DFT results

## an O vacancy with added 2 H near the interface of HfO2 on Si(001), 6.5 Å into the amorphous HfO2 from interface 1, the upper (001) face of Si against HfO2
TASK results
remark: one site in one model; a metastable level in HSE06; the passivant doesn't stay bonded at the defect; an unsure charge correction; its depth differs with its charge; the same calculation in HSE06 missed its lab check
defect level (+4/+3) above E$_{V}$ of silicon: 0.49 eV

## O vacancy with added H and Cl near the interface of Si4O5N2 on Si(001), at a depth of 0.3 Å in amorphous Si$_{4}$O$_{5}$N$_{2}$ from interface 1
HISS results
remark: one site in one model; one charge is only metastable; its depth differs with its charge; the same calculation in HSE06 missed its lab check
defect level (+2/0) above E$_{V}$ of silicon: -0.72 eV
defect level (+1/0) above E$_{V}$ of silicon: -1.15 eV

## V_N–2H complex near the Si$_{3}$N$_{4}$/Si(001) interface, at a depth of 0.3 Å in amorphous Si$_{3}$N$_{4}$ from interface 1
TASK results
remark: one site in one model; one charge is only metastable; the passivant doesn't stay bonded at the defect; a nearby site is lower; a lower state of another sort isn't counted; includes a wider rearrangement of the stack; the same calculation in HSE06 missed its lab check
defect level (+1/0) above E$_{V}$ of silicon: 1.79 eV

## Si dangling bond (backed by two O and one Si) with added S near the interface of SiO2 on Si(110), at a depth of 1.4 Å in amorphous SiO$_{2}$ from interface 1
TASK results
remark: one site in one model; a metastable level in HSE06; a lower structure may be missing; the passivant also bonds to other atoms; the same calculation in HSE06 missed its lab check
defect level (+1/0) above E$_{V}$ of silicon: 0.09 eV

## an O vacancy near the interface of HfO2/SiO2 on Si(001), 0.9 Å into the amorphous HfO2 from interface 3, the second interface of SiO2 with HfO2, at a site bonded to 2 Hf + 1 Si
r2SCAN results
remark: one site in one model; one charge is only metastable; includes a wider rearrangement of the stack; its rebonding leaves an atom further out short of a bond; not converged with the cell's size; a lower structure may be missing; the same calculation in HSE06 missed its lab check
defect level (+2/+1) above E$_{V}$ of silicon: 1.54 eV